Simulation summary

We ran HISS on trigonal Pd2AsTe3 (P-3m1, No. 164) and found that its V/N is 23 Å3/atom.
When a free-standing 2D crystal of InSiTe3 (-3% biaxial strain in its plane) is calculated with TASK, the calculated lowest direct bandgap is 1.512 eV.
We ran r2SCAN+D3(BJ) on C16H28N2O2Hg (C2) (remark: doubtful) and found that its electron effective mass is 5.68 m_e.
We ran LDA on tetragonal V5Se4 (I4/m, No. 87) and found that its density of states within about 0.2 eV of the Fermi energy is 0.782 states/eV per atom.
We ran SCAN on rhombohedral RbTaBr6 (R-3m, No. 166) (on the lattice of RbTaCl6) and found that its calculated band-gap energy is 1.9 eV.
When HfPt2Ni (I4/mmm) is calculated with GAM, the bulk modulus B is 185 GPa.
When tetragonal Cr7Pb (I4/mmm, No. 139) (on the lattice of Cr7Ga) is calculated with PBEsol (remark: doubtful), the net magnetization is 0.1 μB per atom.
We ran PBEsol on hexagonal Sc3RuCoGa4 (P-6, No. 174) (-1.6% biaxial strain in the (0001) plane) and found that its calculated band-gap energy is 0.0 eV.
We ran WC on L12 TiPt3 (Pm-3m, No. 221) (-3% uniaxial strain along [110], other dimensions held) and found that its reflectance at 589 nm is 60.95 %, its index of refraction n for 589 nm light is 5.385, its extinction coefficient κ (λ = 589 nm) is 3.793, its index of refraction n for 193 nm light is 1.298 and its extinction coefficient κ (λ = 193 nm) is 1.911.
We ran PBEsol on tetragonal Pd5Ni2Sb (I4/mmm, No. 139) and found that its V/N is 14 Å3/atom.
We ran r2SCAN+D3(BJ) on trigonal ordered Zr0.2Ti0.8Se2 (P-3m1, No. 164) and found that its density of states within about 0.4 eV of the Fermi energy is 0.288 states/eV per atom.
We ran PBEsol on trigonal InGa2Al3As6 (P3m1, No. 156) and found that its V/N is 24 Å3/atom.
When monoclinic In2F3 (C2/m, No. 12) is calculated with GW (G0W0 from r2SCAN), the calculated lowest direct bandgap is 3.636 eV and the median optical transition energy E_med is 6.273 eV.
We ran HSE06 on Hf3TiO8 (P-4m2) (on the lattice of Hf3ZrO8) and found that its calculated lowest direct bandgap is 3.724 eV.
When tetragonal Pb5CdSe3S3 (P4/mmm, No. 123) is calculated with LDA (remark: without LO-TO splitting), the highest phonon wavenumber at q = 0 (without LO–TO splitting) is 198 cm^-1.
When tetragonal Mn4Co2GaSi (P-4m2, No. 115) is calculated with r2SCAN (remark: doubtful: the run may have ended in a false, metastable or unconverged electronic or spin state), the density of states within about 0.2 eV of the Fermi energy is 0.876 states/eV per atom, the spin polarization around the Fermi energy is -16.01 % and the largest atomic spin magnetic moment is 2.712 Bohr magnetons.
We ran r2SCAN on orthorhombic Ag2HgGeSe4 (Pmn2_1, No. 31) (+1% biaxial strain in the (001) plane) and found that its longest Hg bond length in the first coordination shell is 2.741 Å and its ε⊥ (normal to the (001) plane) is -0.842 %.
When PdAuP2 (P-3m1) (at 2 GPa) is calculated with SevenNet-l3i5 (machine-learned potential), the V/N is 17 Å3/atom.
When TaTiCo4Al2 (P4/mmm) is calculated with PBEsol+SOC, the net magnetization is 0.4 μB per atom.
When triclinic C6F8O4 (P-1, No. 2) (at 3 GPa) is calculated with HSE06+BSE, the Eb^exc of the direct-exciton ground state is 3.567 eV and the energy of the first bright exciton is 3.203 eV.
When triclinic BaSrY2O5 (P-1, No. 2) (P-1 order with 100% unlike pairs) is calculated with SevenNet-l3i5+D3(BJ) (machine-learned potential), the Voigt–Reuss–Hill shear modulus is 44.55 GPa, the VRH Young's modulus is 116.8 GPa, the highest zone-center phonon frequency of the computed cell is 591.9 cm^-1, the energy relative to the ordered Cm structure is -4.248 meV atom⁻¹, the ν (Hill average) is 0.311 and the vL (polycrystal) is 5.541 km/s.
When rhombohedral Y2AsPO6 (R3m, No. 160) is calculated with PBEsol (remark: doubtful), the mh* (harmonic average over directions) is 6.648 m_e.
We ran PET-OMat-S (machine-learned potential) on tetragonal MgBeSe2 (I-42d, No. 122) and found that its minimum optical phonon frequency ω_min at the Γ point (imaginary modes negative) is 94.13 cm^-1.
When monoclinic Ag2SiS3 (P2_1/c, No. 14) (+3% biaxial strain in the (001) plane) is calculated with M06-2X, the calculated band-gap energy is 5.2 eV.